| formula | case | method | remark | log10(k1/s⁻¹), forward step, T = 200 °C | log10(k1/s⁻¹), forward step, T = 300 °C | log10(k1/s⁻¹), forward step, T = 400 °C |
|---|---|---|---|---|---|---|
| reaction SiH3N(CH3)2* → SiH2N(CH3)2* + H* on Si-terminated CoSi2(111) precovered with 3.6 N(CH3)2 per nm² | in-plane cell area 1.12 nm² | harmonic transition-state theory on RPBE//rev-vdW-DF2 | may be too fast, as any rise to the separated fragments isn't counted; the reactant is unbound in this method, so this means little | -0.6 | 1.5 | 3.0 |